Simulation summary

compound; case; method; remark; energy barrier to polarisation reversal, ΔE_b [meV per formula unit]
HfO2:Si in the polar orthorhombic phase at 12.5% cation substitution, the dopants filling adjacent (100) cation planes in turn; stress-free conditions, Hf28Si4O64 computational cell, 32 formula units reversing polarization by the lowest-barrier unconstrained path located; r2SCAN meta-GGA; "not checked against measurements; the saddle is unconfirmed"; 24.4
polar orthorhombic (Pca21) Hf0.5Zr0.5O2 with Gd on 6.25% of the cation sites, Ce on 3.12% of the cation sites and compensating vacancies on 1.56% of the O sites; stress-free, one quasi-random Zr15Hf14Gd2CeO63 cell, lowest unconstrained path found for polarization reversal in 32 formula units; r2SCAN meta-GGA; not checked against measurements; 34.3